Task: estimate the ωB97M-V//PBE0-D3(BJ) result for the gas-phase reaction PCl2(NHMe) → PCl2 + NHMe (remark: not checked against measurements).
Answer: BDE at 298 K 328.5 kJ mol⁻¹, Δ_rG (298 K, 1 bar) 277 kJ mol⁻¹, Δ_rG (500 K, 1 bar) 241 kJ mol⁻¹ and Δ_rG (700 K, 1 bar) 206 kJ mol⁻¹

Q: What does HSE06 on r2SCAN+rVV10 geometries give for monoclinic (P21/c) Hf0.5Zr0.5O2 where Y and Gd occupy 3.12% and 3.12% of the cation sites and compensating vacancies occupy 1.56% of the O sites (zero pressure, one Hf15Zr15YGdO63 SQS) (remark: not checked against measurements; 4f levels left out)?
A: The computed electronic band gap (counting any defect levels) is 5.28 eV.

Task: estimate the LAK on r2SCAN geometries result for a Ga atom (bonded to 4 O at 1.83 to 1.89 Å) (the higher in coupling of 2 such) in indium gallium oxide (amorphous, 1 In per 2 Ga) (melt-quench model no. 1, without defects) (remark: such values missed their lab check; a learned potential made the glass).
Answer: ⁷¹Ga quadrupole coupling constant (C_Q) 21.4 MHz

Task: estimate the r2SCAN + spin-orbit coupling + Boltzmann transport with a constant mean free path result for CaC2-type YC2 (cell and coordinates from the r²SCAN meta-GGA) (remark: the same calculation in r2SCAN missed its lab check).
Answer: ordinary Hall coefficient for B ∥ a and ω_cτ ≪ 1 at 295 K (R_H < 0 for electrons) -2.41 ×10⁻¹⁰ m³/C, initial slope dρ_H/dB of the ordinary Hall resistivity at 295 K for B ∥ c (negative if electron-like) -2.04 ×10⁻¹⁰ m³/C and direction-averaged initial slope dρ_H/dB of the ordinary Hall resistivity at 295 K (negative if electron-like) -2.28 ×10⁻¹⁰ m³/C

Q: What does transition-state theory on optB88-vdW//r2SCAN+rVV10 give for the reaction Zr(NMe2)4 → Zr(NMe2)3* + NMe2* (Zr(NMe2)4 = tetrakis(dimethylamido)zirconium) on bare Co(0001) (0.84 nm² cell, gas at 10 Pa) (remark: r2SCAN+rVV10 missed its lab check on sticking probabilities; crowded by its periodic images; the product can fall back, so it assumes a further step that takes 1 s)?
A: The log10 of the net rate per site in s⁻¹ at 150 °C, ignoring competing reactions is -2.8, the log10 of the net rate per site in s⁻¹ at 250 °C, ignoring competing reactions is -2.2, the log10 of the net rate per site in s⁻¹ at 350 °C, ignoring competing reactions is -1.8 and the log10 of the net rate per site in s⁻¹ at 450 °C, ignoring competing reactions is -2.9.

Q: What does rev-vdW-DF2 give for a single Nb adatom on monolayer h-BN (before reaction with the surface) (remark: the same calculation in r2SCAN+rVV10 missed its lab check; the program warned about an electronic state)?
A: The binding energy relative to the free atom (positive = bound) is 1.05 eV.

Q: What does PBEsol give for polar orthorhombic (Pca21) Hf0.5Zr0.5O2 with Gd on 6.25% of the cation sites and F on 3.12% of the anion sites (stress-free, one quasi-random Hf15Zr15Gd2O62F2 cell, uniform polarization reversal with oxygen crossing the cation planes, through Pbcm) (remark: not checked against measurements)?
A: The polarization switching barrier is 143.2 meV per formula unit, the E_reversed − E_initial (dopants fixed in place) is 0.9 meV per formula unit and the ½ΔP on switching, c-axis component is 64.9 μC/cm2.

Task: estimate the r2SCAN+rVV10 result for an inhibitor layer of phenylphosphonic acid (bound by PhPO3H2 + OH* → PC6H6O3* + H2O) on methylated amorphous SiO2 with 2.8 Si-CH3/nm² and 1.4 OH/nm² (model of SiOCH) (surface cell area 1.45 nm²) (remark: this method missed its lab check on layers' densities and losses; another form might fill its gaps; one patch of a glass that a learned potential made; the slab may have a lower form; this layer may not form).
Answer: coverage at saturation, defined by site exhaustion or by further molecules gaining over 0.6 eV less than the first 0.7 molecules per nm²

Task: estimate the r2SCAN+rVV10 result for the etch step *Ti + *OH + HCl(g) → *Ti-Cl + H2O(g) (HCl turning OH into H2O; once the site has reacted with 1 HCl) on clean TiO2(110) (rutile) (1.15 nm² supercell) (remark: not checked against measurements; sensitive to the slab's thickness).
Answer: reaction energy ΔE = E(separated products) − E(separated reactants) 0.81 eV, best-site net reaction energy including product desorption, relative to the separated reactants 0.24 eV and energy of the adsorbed product state with respect to the separated reactants -1.13 eV

Q: What does transition-state theory on ωB97M-V//PBE0-D3(BJ) with Lindemann falloff give for the gas-phase reaction Al(C2H5)2(CH3O) → AlH(C2H5)(CH3O) + C2H4 (remark: this method missed its lab check on main-group rates)?
A: The log10 of the first-order rate constant in s⁻¹ at 300 °C under 100 Pa of N2 is -1.4.

Task: estimate the HSE06 ΔSCF on r2SCAN+rVV10 geometries result for a C atom (bonded to H and 2 C) of intact adsorbed hexafluoroacetylacetone (enol) on β-Si3N4(0001) (6.0 NH2/nm², 6.0 NH/nm²) (coverage 0.67 × 10¹⁴ cm⁻²) (remark: not checked against measurements; at best metastable, as a reacted form is lower).
Answer: C 1s core-level shift (CLS) referenced to C bonded to H and 2 C atoms in gas-phase hexafluoroacetylacetone (Hhfac) -4.09 eV

Q: What does r2SCAN give for substitutional N at the O site in amorphous InGaZnO4 quenched at 3 K/ps (charge +1, as N bonded to an O, with O bonded to Ga at 1.87 Å, In at 2.36 Å, and N bonded to Zn at 1.95 Å, In at 2.15 Å, In at 2.31 Å) (remark: a learned potential made the glass)?
A: The length of the O–N bond is 1.547 Å, the highest harmonic wavenumber of the defect with the host atoms frozen is 736 cm⁻¹, the AIM charge q(O) of that atom is -0.92 e and the AIM charge q(N) of that atom is -0.86 e.